DFT results

1. C-type Sc₂O₃, interstitial Au atom (Auᵢ): DD-RSH-CAM Au–O nearest-neighbour bond length for charge +5 1.97 Å, Au–O nearest-neighbour bond length for charge +4 1.99 Å, Au–O nearest-neighbour bond length for charge +3 1.99 Å, Au–O nearest-neighbour bond length for charge +2 2.03 Å, Au–O nearest-neighbour bond length for charge +1 1.99 Å, Au–O nearest-neighbour bond length for charge -1 2.28 Å